Computed values

At the RPBE level, Fe at the Mo(110)/β-Si3N4(0001) coincidence interface (solute coverage 1 atom per 1.05 nm², 15:2 coincidence cell, 19.5° rotation, Si3N4 strained 3.6% and 1.5%) (remark: the same calculation in r2SCAN missed its lab check; an idealized interface, with no sites tried inside the Si3N4; the fracture surfaces are metastable) shows a Rice-Wang strengthening energy per solute atom (positive = strengthening, negative = embrittling), solute remaining on the Mo surface of 0.54 eV.
At the PBEsol level, Sc-doped Σ11 (332)[1-10] symmetric tilt grain boundary in bcc Mo (solute concentration at the boundary of 1 atom/0.93 nm²) (remark: only its sign in r2SCAN was checked against measurements) shows a change in ideal work of separation per segregant atom, Rice-Wang thermodynamic model, segregant at its most favourable site on either fracture surface (negative if embrittling) of -1.09 eV.
According to RPBE, Pd-doped Σ7 (21-30)[0001] symmetric tilt grain boundary of hcp Ru (solute concentration at the boundary of 1 atom/0.61 nm²) (remark: only its sign in r2SCAN was checked against measurements; the host has moments that may be an artifact) has a ΔW_sep per solute atom (Rice-Wang), as-cleaved solute site, negative for embrittlement of -0.24 eV.
At the RPBE level, Mo at the W Σ3 (111) symmetric tilt GB with [1-10] tilt axis (bcc) (solute concentration at the boundary of 1 atom/0.70 nm²) (remark: only its sign in r2SCAN was checked against measurements) shows a ΔW_sep per solute atom (Rice-Wang), as-cleaved solute site, negative for embrittlement of 0.01 eV.
At the r2SCAN level, Al-on-Mo substitution at the tetragonal-MoSi2(110)/TiN(001) coincidence interface (solute coverage 1 atom per 1.06 nm², 6:12 coincidence cell, 1.7° rotation, TiN strained 2.7% and -3.8%) (remark: this method missed its lab check; an idealized interface, with no sites tried inside the TiN; a lower, rearranged form isn't counted) shows a Rice-Wang change in work of separation per solute atom, solute on the TiN fracture surface (negative if embrittling) of 1.15 eV and a solute-induced change in the work of separation per unit area, with the solute left on the TiN fracture surface of 0.17 J/m².
At the RPBE level, Si-site C at the commensurate MoSi2(110)/TaN(0001) heterointerface, with tetragonal MoSi2 and N-terminated TaN of WC type (solute coverage 1 atom per 0.71 nm², 4:9 coincidence cell, 0.1° rotation, TaN strained 2.8% and 2.5%) (remark: the same calculation in r2SCAN missed its lab check; an idealized interface, with no sites tried inside the TaN; the fracture surfaces are metastable) shows a Rice-Wang change in work of separation per solute atom, solute on the MoSi2 fracture surface (negative if embrittling) of -1.72 eV.
According to PBEsol, the Mn_Si substitutional defect at the (113) twin boundary in C54-type TiSi2 (boundary solute density of one atom per 0.72 nm², a, b and c assigned from shortest to longest axis) (remark: not checked against measurements; the fracture surfaces are metastable; may depend strongly on the coverage) has a ΔW_sep per solute atom (Rice-Wang), as-cleaved solute site, negative for embrittlement of 1.36 eV.
At the RPBE level, Y-doped Σ5 (001) twist grain boundary in fcc Cu (solute concentration at the boundary of 1 atom/0.64 nm²) (remark: only its sign in r2SCAN was checked against measurements) shows a change in ideal work of separation per segregant atom, Rice-Wang thermodynamic model, segregant at its most favourable site on either fracture surface (negative if embrittling) of -0.31 eV.
At the RPBE level, P_Si at the coincidence-site interface between C54 TiSi2(001) and TiN(111) terminated by Ti (1.38 nm² per solute atom, 7:19 coincidence of surface unit cells, 4.2° in-plane rotation, strain in TiN of -3.1% and -3.6%, a-axis shortest and c-axis longest) (remark: the same calculation in r2SCAN missed its lab check; an idealized interface, with no sites tried inside the TiN; the host has moments that may be an artifact; the interface was relaxed in a higher electronic state; the conductor would break within itself first) shows a Rice-Wang change in work of separation per solute atom, solute on the TiN fracture surface (negative if embrittling) of -0.63 eV.
According to PBEsol, Sn at the coincidence interface of Ir(111) with Ti-terminated TiN(111) (one solute atom per 1.02 nm², matched at 16:13 surface cells, rotated by 13.9°, TiN strained by 0.8% and 0.8%) (remark: the same calculation in r2SCAN missed its lab check; an idealized interface, with no sites tried inside the TiN; the conductor would break within itself first) has a Rice-Wang strengthening energy per solute atom (positive = strengthening, negative = embrittling), solute remaining on the Ir surface of -2.01 eV.
At the RPBE level, Ni substituting for W at the coincidence interface of tetragonal WSi2(110) with Ti-terminated TiN(111) (one solute atom per 0.71 nm², matched at 4:9 surface cells, rotated by 0.2°, TiN strained by 1.2% and 0.4%) (remark: the same calculation in r2SCAN missed its lab check; an idealized interface, with no sites tried inside the TiN; the conductor would break within itself first) shows a Rice-Wang change in work of separation per solute atom, solute on the TiN fracture surface (negative if embrittling) of 1.42 eV.
According to r2SCAN, Mn-for-Ni substitution at the fluorite NiSi2 Σ3 (111)[1-10] STGB (solute concentration at the boundary of 1 atom/0.88 nm²) (remark: not checked against measurements) has a change in ideal work of separation per segregant atom, Rice-Wang thermodynamic model, segregant at its most favourable site on either fracture surface (negative if embrittling) of -0.93 eV, a work of separation with solute minus that without, per area (solute at the most stable site of either fracture surface) of -0.17 J/m² and a surface binding energy of the solute with respect to a substitutional site in bulk NiSi2, most stable site on either fracture surface, negative for binding of 0.59 eV.
According to PBEsol, Sn segregated at the Σ3 (111)[1-10] symmetric tilt grain boundary in fcc Ir (solute concentration at the boundary of 1 atom/0.77 nm²) (remark: only its sign in r2SCAN was checked against measurements) has a ΔW_sep per solute atom (Rice-Wang), as-cleaved solute site, negative for embrittlement of -2.02 eV.
According to PBEsol, interfacial Ti in the Cu(111)/TaN(111) coincidence cell (rocksalt TaN terminated by Ta) (solute coverage 1 atom per 0.72 nm², 13:9 coincidence cell, 13.9° rotation, TaN strained -2.3% and -2.3%) (remark: the same calculation in r2SCAN missed its lab check; an idealized interface, with no sites tried inside the TaN; the partner has distorted; the conductor would break within itself first) has a Rice-Wang change in work of separation per solute atom, solute on the TaN fracture surface (negative if embrittling) of 0.46 eV.
At the r2SCAN level, substitutional Ta on the Co site at the coincidence-site interface of Si-terminated CoSi2(111) and N-terminated WC-structured TaN(0001) (solute coverage 1 atom per 0.86 nm², 7:12 coincidence cell, 10.9° rotation, TaN strained -2.2% and -2.2%) (remark: this method missed its lab check; an idealized interface, with no sites tried inside the TaN; may depend strongly on the coverage; a lower structure may exist; the clean interface may be only metastable; the conductor would break within itself first; the fracture surfaces are metastable) shows a Rice-Wang change in work of separation per solute atom, solute on the TaN fracture surface (negative if embrittling) of -0.27 eV and a solute-induced change in the work of separation per unit area, with the solute left on the TaN fracture surface of -0.05 J/m².
According to r2SCAN, Cl segregant at the Σ11 (113)[1-10] STGB in fcc Au (solute concentration at the boundary of 1 atom/0.71 nm²) (remark: only its sign was checked against measurements) has a ΔW_sep per solute atom (Rice-Wang), as-cleaved solute site, negative for embrittlement of -1.80 eV and a change in work of separation per unit area (solute left in its as-cleaved position) of -0.41 J/m².
According to RPBE, Zr segregant at the Σ11 (113)[1-10] STGB in fcc Rh (solute concentration at the boundary of 1 atom/0.84 nm²) (remark: only its sign in r2SCAN was checked against measurements) has a ΔW_sep per solute atom (Rice-Wang), as-cleaved solute site, negative for embrittlement of 0.14 eV.
At the r2SCAN level, interfacial Ti in coherently matched Ir(111)/Ru(0001) (0.77 nm² of interface per solute atom, supercell with 1:1 surface cells, rotation angle 0°, in-plane strains in Ru of 0.5% and 0.5%) (remark: this method missed its lab check; an idealized interface, with no sites tried inside the Ru; the conductor would break within itself first) shows a Rice-Wang strengthening energy per solute atom (positive = strengthening, negative = embrittling), solute remaining on the Ir surface of -0.63 eV and a change in work of separation per unit area (solute on the Ir fracture surface) of -0.13 J/m².
At the r2SCAN level, F segregant at the Σ11 (113)[1-10] STGB in fcc Al (solute concentration at the boundary of 1 atom/0.93 nm²) (remark: only its sign was checked against measurements) shows a change in ideal work of separation per segregant atom, Rice-Wang thermodynamic model, segregant at its most favourable site on either fracture surface (negative if embrittling) of -1.43 eV and a work of separation with solute minus that without, per area (solute at the most stable site of either fracture surface) of -0.25 J/m².
At the PBEsol level, silver atom replacing aluminum at the Σ3 [1-10](111) symmetric tilt grain boundary in RhAl of CsCl type (solute concentration at the boundary of 1 atom/0.61 nm²) (remark: not checked against measurements; the fracture surfaces are metastable) shows a change in ideal work of separation per segregant atom, Rice-Wang thermodynamic model, segregant at its most favourable site on either fracture surface (negative if embrittling) of -0.25 eV.
According to RPBE, the Ta_Al substitution at the CSL Σ5 (310)[001] symmetric tilt boundary in θ CuAl2 (solute concentration at the boundary of 1 atom/0.91 nm²) (remark: not checked against measurements) has a change in ideal work of separation per segregant atom, Rice-Wang thermodynamic model, segregant at its most favourable site on either fracture surface (negative if embrittling) of 0.29 eV.
According to PBEsol, an interstitial C at the Σ5 symmetric tilt grain boundary (310)[001] in Al3Sc with the L12 (Cu3Au) structure (solute concentration at the boundary of 1 atom/1.06 nm²) (remark: not checked against measurements) has a change in ideal work of separation per segregant atom, Rice-Wang thermodynamic model, segregant at its most favourable site on either fracture surface (negative if embrittling) of -0.11 eV.
At the r2SCAN level, interfacial Y in the Cu(111)/bcc-Ta(110) coincidence-lattice supercell (0.78 nm² of interface per solute atom, supercell with 14:10 surface cells, rotation angle 10.2°, in-plane strains in Ta of 3.1% and -2.7%) (remark: this method missed its lab check; an idealized interface, with no sites tried inside the Ta; the conductor would break within itself first) shows a Rice-Wang strengthening energy per solute atom (positive = strengthening, negative = embrittling), solute remaining on the Cu surface of -1.19 eV and a change in work of separation per unit area (solute on the Cu fracture surface) of -0.25 J/m².
According to RPBE, interstitial N at the coincidence interface of tetragonal MoSi2(110) with β-Si3N4(0001) (solute coverage 1 atom per 0.53 nm², 3:1 coincidence cell, 29.9° rotation, Si3N4 strained 3.1% and 2.8%) (remark: the same calculation in r2SCAN missed its lab check; an idealized interface, with no sites tried inside the Si3N4; the fracture surfaces are metastable; holds only for this coverage, as the guest rebuilds the face; includes a transfer of charge that parted faces wouldn't have) has a Rice-Wang change in work of separation per solute atom, solute on the Si3N4 fracture surface (negative if embrittling) of 1.43 eV.